r2SCAN+rVV10 predicts that Pd_6/GaAs(110) (clean surface) (adsorbed without reacting with the surface) (remark: this method missed its lab check; an atom lies within the surface; a larger cell may hold a lower, longer shape; rests on an intact structure that is metastable against reacting with the surface; the flat form isn't level) has an energy of the heaped or upright form less the flat-lying form of -0.77 eV. r2SCAN+rVV10 gives the Co_6 cluster on the clean wurtzite ZnO(10-10) surface (adsorbed without reacting with the surface) (remark: this method missed its lab check; a larger cell may hold a lower, longer shape; rests on an intact structure that is metastable against reacting with the surface; the flat form isn't level) an energy of the heaped or upright form less the flat-lying form of 0.11 eV.